Calculated properties

With DFT (LDA), we obtain for neutral Al on the Nb site in D022 niobium trialuminide (space group I4/mmm) (cell size N_atoms = 36) a density of states within about 0.4 eV of the Fermi level of 0.270 states/eV per atom.

Calculations on the (10-10) surface of YAu2In (space group P63/mmc) (12.2 Å film) with r2SCAN+SOC yield a work function of 3.7 eV.

With DFT-r2SCAN, we obtain for YNiO3 (yttrium nickelate) (space group R-3c) a lattice constant a of 5.380 Å and a lattice constant c of 12.45 Å.

Calculations on Sb substituting for Se (site 3 of 3) in K2TeSe3 (space group P21/c) (1 in 12) with DFT-r2SCAN yield a substitution energy of 0.8 eV.

Calculations on the (100) surface of Ag2GaAl6 (space group C2/m) (8.5 Å film) with DFT-r2SCAN yield a density of states within about 0.2 eV of the Fermi level of 0.362 states/eV per atom.

With DFT-r2SCAN, we obtain for a Cr-for-Ga substitution in Ga2Te5 (digallium pentatelluride) (space group I4/m) (1 of 8 replaced) a net spin moment of the cell of 3 μB and a largest spin moment on one atom of 3.417 μB.

With BEEF-vdW, we obtain for Zr substituting for Ta in KTaO3 (space group Pm-3m) (1 in 8) (remark: doubtful) a net spin moment of the cell of 0.323 μB and a largest spin moment on one atom of 0.027 μB.

Calculations on the (11-20) ordered Ba0.8Ca0.2Te surface (space group R-3m) (d_slab = 4.8 Å) with DFT-HSE06 yield a mean distance to the nearest neighbour of 3.222 Å, a distance between the film's outermost nuclei of 2.531 Å and a shortest distance between two atoms of 3.034 Å.

With DFT-r2SCAN, we obtain for Ba6Au3SbAs2 (space group Immm) a shear modulus (Hill average) of 21.12 GPa, a Young's modulus (Hill average) of 53.28 GPa, an energy of mixing from Ba2AuSb and Ba2AuAs in the Fm-3m structure of 0.883 meV/atom, a Poisson's ratio (Hill average) of 0.261, a longitudinal speed of sound in a polycrystal of 3.034 km/s and a transverse speed of sound in a polycrystal of 1.725 km/s.

Calculations on a neutral Al-on-P antisite (site 1 of 4) in CdAl4P4Se (space group R3m) (40-atom cell) with DFT-HSE06 (remark: doubtful) yield a net spin moment of the cell of 0.500 μB and a largest spin moment on one atom of 0.051 μB.

With DFT-HSE06, we obtain for CaMgS2 (space group Cmcm) a lattice constant a of 4.074 Å, a lattice constant b of 15.86 Å, a lattice constant c of 5.521 Å, a density of 2.393 g/cm³, a mean distance to the nearest neighbour of 2.525 Å and a shortest distance between two atoms of 2.410 Å.

Calculations on a (001) slab of Zr4NbC4 (approximately 9 Å thick, indexed in the ordered unit cell, with Ge on the outermost C sites) with HSEsol (remark: doubtful: this k-mesh is coarse for a metal) yield a work function of 4.5 eV.

Calculations on a Bi-for-Si substitution in wurtz-stannite MgCu2SiSe4 (1 of 4 replaced) with DFT (LDA) (remark: doubtful) yield a net spin moment of the cell of 0.350 μB and a largest spin moment on one atom of 0.059 μB.

Calculations on an As-for-Se substitution (site 1 of 6) in Cs2ZnP2Se6 (space group P-1) (1 of 24 replaced) with MACE-MPA-0+D3(BJ) (machine-learned potential) yield a substitution energy of 1.3 eV.

With r2SCAN+D3(BJ)-ATM, we obtain for a neutral Ta vacancy (16-fold site) in Ta12V (space group R-3m) (cell size N_atoms = 52) a density of states within about 0.4 eV of the Fermi level of 0.939 states/eV per atom.

With HISS+SOC, we obtain for the (110) Fr2ScAgCl6 surface (space group Fm-3m) (d_slab = 11.0 Å) a computed band gap of 5.2 eV.